DFT results

## MgZn3O2S2 in Pmm2
PBEsol results
cell volume per atom: 13.4 Å^3/atom

## rhombohedral W6Ti in No. 166
r2SCAN results
N(E) within ~0.2 eV of E_F: 0.389 states/eV per atom

## gamma-nitrogen (N)
CHGNet 0.3.0+D3(BJ) (machine-learned potential) results
lowest Γ-point phonon frequency excluding acoustic modes (imaginary reported as negative): 18.47 cm^-1

## rhombohedral In2CO in No. 166
LDA results
N(E) within ~0.2 eV of E_F: 0.140 states/eV per atom

## orthorhombic InMg3Ni2Rh2 in No. 69
HSE06 results
N(E) within ~0.2 eV of E_F: 0.173 states/eV per atom

## MnHgCl2 in C2/m
HSE06 results
remark: doubtful: it relaxed to a cell whose proportions differ from the given one's by over 8%
formation energy from the elements: -1.19 eV atom⁻¹

## In3Al4P4Sb3 in R3m
LDA results
N(E) within ~0.4 eV of E_F: 0.132 states/eV per atom

## monoclinic TlSeO3F in No. 11
N12 results
reciprocal of the direction-averaged inverse hole effective mass: 1.577 m_e

## triclinic Tl4H4TeSe3 in No. 1
rVV10 results
isotropic shear modulus μ (Hill approximation): 6.42 GPa
Young's modulus (Voigt–Reuss–Hill average): 16.14 GPa
ΔH_mix relative to TlHSe (P-1) and TlHTe (P-1): 2.727 meV atom⁻¹
Hill-averaged Poisson ratio: 0.256
longitudinal wave velocity of the polycrystalline aggregate: 1.801 km s⁻¹
polycrystalline transverse sound velocity: 1.032 km s⁻¹

## wolframite-type NbScO4, +2% axial strain along [001] at fixed cross-section
r2SCAN results
average nearest-neighbor distance: 1.953 angstrom
shortest O–X distance (X in the first shell): 1.888 angstrom
largest O–ligand distance in the first coordination shell: 2.196 angstrom

## trigonal Al2InN3 in No. 164
PBEsol results
remark: without LO-TO splitting
highest optical phonon frequency at Γ: 701 cm^-1

## rhombohedral AlScY2O6 in No. 148
PBEsol results
calculated lowest direct bandgap: 4.413 eV

## monoclinic ordered Mg0.25Cd0.5Zn0.25O in No. 6
rMS-RPBEl results
reciprocal of the direction-averaged inverse hole effective mass: 0.526 m_e

## Ag2O3 in Fdd2
HSE06 results
calculated bandgap energy: 1.72 eV

## orthorhombic Al2GaB2N5 in No. 44
PBEsol results
reciprocal of the direction-averaged inverse hole effective mass: 0.920 m_e
isotropic shear modulus μ (Hill approximation): 161.7 GPa
Young's modulus (Voigt–Reuss–Hill average): 399.2 GPa
Hill-averaged Poisson ratio: 0.234
Vickers hardness predicted by an empirical model: 24.42 GPa

## orthorhombic ordered Sc0.6In0.2Ga0.2N in No. 44
r2SCAN results
remark: without LO-TO splitting
highest optical phonon frequency at Γ: 661 cm^-1